Simulation summary

amorphous HfO2 with 6.7 F per nm², surface Hf atom (bonded to 4 O and 2 F, and to Cl of the adsorbate; 3.2 Å below the adsorbate-free surface's top heavy atom) beside intact adsorbed HfCl4, coverage 0.84 per nm²
functional: r²SCAN+rVV10
remark: one small patch, and a learned potential made the glass; the surface is metastable, as it has a lower form; a bond of the surface opens
shortest Hf–O bond length: 2.03 Å
longest Hf–O bond length: 2.23 Å
shortest Hf–F bond length: 2.08 Å
longest Hf–F bond length: 2.16 Å
surface–adsorbate Hf–Cl bond length: 2.67 Å